## reaction Rh(MeCp)(chd)* → Rh(chd)* + (MeCp)* on Rh(111) precovered with 10.2 H per nm², 1.57 nm² cell, chd: 1,3-cyclohexadiene
harmonic transition-state theory on optB88-vdW//rev-vdW-DF2 results
remark: the same calculation in rev-vdW-DF2 missed its lab check on clean surfaces' barriers; the path may rise further; only an estimate, as no saddle converged; may be too fast, as any rise to the separated fragments isn't counted
200 °C forward rate constant, log10(k/s⁻¹): 6.5
300 °C forward rate constant, log10(k/s⁻¹): 7.4
400 °C forward rate constant, log10(k/s⁻¹): 8.0